1. MgBi2O5 (Cmcm, #63), at a pressure of 6 GPa: PBEsol density of states within about 0.4 eV of the Fermi level 0.283 states/eV per atom
2. ZnSc2GeO6 (P-6m2, #187): r2SCAN density 4.732 g/cm³, mean distance to the nearest neighbour 1.926 Å, lattice constant a 3.367 Å, lattice constant c 11.58 Å, mean distance from the Sc site to its 6 nearest neighbours 2.179 Å
3. NiPbC (F-43m, #216): MACE-MPA-0 (machine-learned potential) lowest optical phonon at the zone centre (negative if imaginary) -123.6 cm⁻¹
4. Ga2Al2B3As7 (I-4m2, #119): revTPSS (remark: doubtful: it includes the strain energy of another functional's geometry) energy of formation -0.03 eV/atom
5. TlBr, isolated sheet, in-plane εxx = εyy = +0.8%: PET-OMAD-S (machine-learned potential) lowest optical phonon at the zone centre (negative if imaginary) 20.15 cm⁻¹
6. zinc-blende AlAs, +0.75% (001) biaxial strain: LDA calculated smallest direct gap 1.773 eV; vs lab value: unstrained AlAs (F-43m): smallest direct gap = 3.13 eV (Γ point)
7. SnGe (F-43m, #216): MACE-MPA-0 (machine-learned potential) shear modulus (Hill average) 19.15 GPa, Young's modulus (Hill average) 51.19 GPa, elastic constant C11 69.75 GPa, elastic constant C12 43.33 GPa, elastic constant C44 24.56 GPa
8. NbMoCN (P3m1, #156), [0001] axis strained uniaxially by +1%: r2SCAN volume 10.5 Å³/atom
9. TaNbVN3 (P3m1, #156): revPBE density of states within about 0.2 eV of the Fermi level 0.120 states/eV per atom
10. W3MoO12 (I4mm), at 3 GPa: r2SCAN (remark: doubtful) hole mass (harmonic mean over directions) 1.611 m_e
11. B2NP (P3m1, #156): PET-OMat-S (machine-learned potential) bulk modulus 210 GPa
12. CuIn (R-3m): PET-MAD-S 1.6 (machine-learned potential) energy relative to the P3m1 structure -72.51 meV/atom
13. FeCo2Ni2 (I4/mmm, #139): PBE volume 11.1 Å³/atom
14. SnGe2Si3N8 (Pm, #6), [010] axis strained uniaxially by +1%: PBE volume 12.2 Å³/atom
15. PtNiSi (P63/mmc), at 7.5 GPa: PET-OMAD-S (machine-learned potential) volume 12.0 Å³/atom
16. CuScW2O8 (C2/c): PBE (remark: doubtful: it includes the strain energy of another functional's geometry) energy of formation -2.19 eV/atom